Calculated properties

Task: estimate the GGA-PBEsol result for Rb$_{2}$Sb$_{2}$SSe$_{3}$ in P1, triclinic.
Answer: Debye temperature from elastic wave velocities 127.3 K

Task: estimate the GGA-PBEsol result for AlCuPtIr in F$\bar{4}$3m, cubic.
Answer: Debye temperature from elastic wave velocities 332.5 K

Q: What does GGA-PBEsol give for MnCdTe$_{2}$ in Pmm2, orthorhombic (remark: not the ground state)?
A: The Debye temperature from elastic wave velocities is 157.6 K.

Q: What does GGA-PBEsol give for In5P3S3 in Pmm2?
A: The Debye temperature from elastic wave velocities is 213.8 K.